Simulation summary

Crystal	Space group	Case	Method	Result
W4SeS7	Cm	-1% biaxial strain in the (100) plane	PET-OMat-S+D3(BJ) (machine-learned potential)	ΔE vs. the undeformed cell 3.054 meV atom⁻¹; average in-plane normal stress (+ tensile, − compressive) -2.757 GPa
Cs4GaNbBr12	R-3m	-	HSE06@PBE	computed electronic band gap 1.82 eV